DFT results

crystal, space group, case, method, remark, result
delafossite ScCuO2, R-3m, "lead atom occupying a scandium lattice site, 1 out of 13", MN15, -, total spin moment per cell 1 μ_B; largest atomic spin magnetic moment 0.293 μ_B
Mo2SnS6, P3m1, "iron atom occupying a molybdenum lattice site (site 1 of 2), 1 out of 8", vdW-DF2, "doubtful: the moment doesn't fit the electron count, so bands are partly filled on this k-mesh", total spin moment per cell 1.239 μ_B; largest atomic spin magnetic moment 1.151 μ_B
wurtzite-derived Mg2PN3, -, "gold atom occupying a phosphorus lattice site, 16.7% Au-doped", DFT (r2SCAN), -, total spin moment per cell 2 μ_B; largest atomic spin magnetic moment 0.453 μ_B
NiCu, R-3m, "cobalt atom occupying a nickel lattice site (next to 3 Cu and 9 Ni), 6.25% Co-doped", DFT (r2SCAN), "doubtful: the k-mesh, or the interpolation on it, may be too coarse", total spin moment per cell 9.758 μ_B
inverse perovskite Ce3AlC, -, "zinc atom occupying an aluminum lattice site, 1 out of 8", PBEsol+SOC, doubtful, total spin moment per cell 7.166 μ_B
Ga2Al3N2P3, P1, "neutral Ga vacancy (next to 3 N and 1 P), 30-atom cell", r²SCAN-L, "doubtful: the moment doesn't fit the electron count, so bands are partly filled on this k-mesh", total spin moment per cell 1.829 μ_B; largest atomic spin magnetic moment 0.250 μ_B
CuAlI4, I-4, "silicon atom occupying an aluminum lattice site, 1 out of 5", WC, -, total spin moment per cell 1 μ_B; largest atomic spin magnetic moment 0.258 μ_B
ZrSn3S8, P3m1, "phosphorus atom occupying a sulfur lattice site (site 4 of 8), 1 out of 24", mTASK, -, total spin moment per cell 1 μ_B; largest atomic spin magnetic moment 0.367 μ_B
MgZrTa2O8, P2, "P substituting for O (site 2 of 4), 1 in 16", DFT (PBEsol), -, total spin moment per cell 1 μ_B
SnCl2, C2/m, "neutral chlorine vacancy (site 2 of 3), 27 atoms/cell", rVV10, -, total spin moment per cell 1 μ_B; largest atomic spin magnetic moment 0.257 μ_B
Cs2NaVO4, P2_1/m, "neutral interstitial copper atom, 32 atoms/cell", DFT (LDA), -, total spin moment per cell 1 μ_B; largest atomic spin magnetic moment 0.370 μ_B
Ba2ZrSnO6, Fm-3m, "phosphorus atom occupying an oxygen lattice site, 1 out of 24", DFT (PBEsol), -, total spin moment per cell 1 μ_B; largest atomic spin magnetic moment 0.375 μ_B
Cs2TeI4, I4/mmm, "neutral I vacancy, 28-atom cell", r²SCAN+D3(BJ)-ATM, -, total spin moment per cell 1 μ_B; largest atomic spin magnetic moment 0.463 μ_B
orthorhombic V2O5, Pmmn, "magnesium atom occupying a vanadium lattice site, 25% Mg-doped", r²SCAN+D3(BJ), -, total spin moment per cell 1 μ_B; largest atomic spin magnetic moment 0.386 μ_B
CaZrGeO5, P-1, "lutetium atom occupying a zirconium lattice site (site 2 of 2), 1 out of 4", MS0, -, total spin moment per cell 1 μ_B; largest atomic spin magnetic moment 0.275 μ_B
Bi2O2Se, I4/mmm, "gadolinium atom occupying a bismuth lattice site, 1 out of 10", DFT (PBEsol), -, total spin moment per cell 7 μ_B; largest atomic spin magnetic moment 6.782 μ_B